DFT results

Within the study of adsorption in HSE06 (starting from r2SCAN+rVV10's structures), the TaNbTe₄ (010) surface (P1, triclinic) (remark: on one of two sides that nearly tie) is found to have an adsorption energy of H by HSE06 of 0.22 eV.

the AgVTeO₆ (0001) surface (P3̄1c, trigonal) was studied in r2SCAN+U, where its adsorption energy of H on an anion equals -1.30 eV.

Within DFT-r2SCAN, the Nb₃Rh (100) surface (Pm3̄n, cubic) (remark: on the Nb2Rh side of (100), next to Nb) is found to have a barrier to splitting adsorbed CH4 in r2SCAN of 0.34 eV, a barrier to splitting gaseous CH4 in r2SCAN of 0.085 eV, an energy of CH4's fragments side by side in r2SCAN of -0.96 eV and a transition-state energy for splitting CH4 in r2SCAN of 0.09 eV.

SrAl₁₂O₁₉ (P6₃/mmc, hexagonal) was studied in DFT-r2SCAN, where its flatness of the equilibrium shape equals 1, its mean surface energy of the equilibrium shape equals 1.91 J/m² and its formation energy of a 5 nm particle equals -3.178 eV per atom.

Sr₂IrSi (Pnma, orthorhombic) was studied in DFT-r2SCAN, where its volume equals 28 Å³ per atom.

Within r2SCAN+rVV10, Tl2BaSnTe4 (I-42m) is found to have a density of 6.95 g/cm³, an energy above competing phases of 0 meV/atom and a cohesive energy of 3.32 eV/atom.

NiRhAs (P4/nmm, tetragonal) was studied in DFT-r2SCAN, where its energy of formation equals -0.4 eV per atom.

Within r2SCAN+rVV10, GdCuS₂ (P2₁/c, monoclinic) is found to have a bulk modulus of 88 GPa.